- beta-SiC, Sc_{C}, charge +1, Sc relaxed off the site, like an interstitial beside a vacancy, no free-carrier scattering, 1e20 defects/cm³: r²SCAN + T-matrix and Boltzmann transport (remark: this method missed its lab check on dopants that give free carriers) mean rate of pure mass-difference scattering of phonons by defects at 2 THz 0.097 ns⁻¹, mean rate of pure mass-difference scattering of phonons by defects at 3 THz 0.57 ns⁻¹, mean rate of pure mass-difference scattering of phonons by defects at 4 THz 2.3 ns⁻¹, mean rate of pure mass-difference scattering of phonons by defects at 6 THz 23 ns⁻¹, mean rate of pure mass-difference scattering of phonons by defects at 8 THz 90 ns⁻¹, mean rate of pure mass-difference scattering of phonons by defects at 12 THz 34 ns⁻¹
- GaInZnO4 [R3m], Zn-site vanadium, ordered model, charge +3, no free-carrier scattering, 1e20 defects/cm³: HSE06 (partly with r²SCAN force constants) + T-matrix and Boltzmann transport (remark: the same calculation in r2SCAN missed its lab check on dopants that give free carriers; the real, disordered material conducts heat much less well) mean rate of pure mass-difference scattering of phonons by defects at 0.5 THz 0.00023 ns⁻¹, mean rate of pure mass-difference scattering of phonons by defects at 1 THz 0.0039 ns⁻¹, mean rate of pure mass-difference scattering of phonons by defects at 1.5 THz 0.021 ns⁻¹, mean rate of pure mass-difference scattering of phonons by defects at 2 THz 0.080 ns⁻¹, mean rate of pure mass-difference scattering of phonons by defects at 3 THz 1.1 ns⁻¹, mean rate of pure mass-difference scattering of phonons by defects at 4 THz 4.3 ns⁻¹
- monoclinic Ga2O3, P_{Ga}, tetrahedral Ga site, charge +2, no free-carrier scattering, 1e20 defects/cm³: HSE06 (partly with r²SCAN force constants) + T-matrix and Boltzmann transport (remark: the same calculation in r2SCAN missed its lab check on dopants that give free carriers; the longest shear waves are probably too slow) mean rate of pure mass-difference scattering of phonons by defects at 1 THz 0.023 ns⁻¹